DFT results

| formula | system | theory | remark | core-level Hf 4f7/2 binding energy (from the vacuum level of the adsorbate-free surface, calibrated to one measured line) [eV] |
|---|---|---|---|---|
| hydroxylated monoclinic HfO2(-111) surface (2.3 terminal OH/nm², 2.3 bridging OH/nm²) | surface Hf atom (bonded to 6 O, and to Cl of the adsorbate; 1.6 Å below the adsorbate-free surface's top heavy atom) beside intact adsorbed HfCp2Cl2, areal coverage of 0.76 per square nanometer | PBEsol ΔSCF on r2SCAN+rVV10 geometries | its lab check passed, but had no case like this; its calibration, in a metal, may not carry over; less sure for a transition metal in a compound | 21.10 |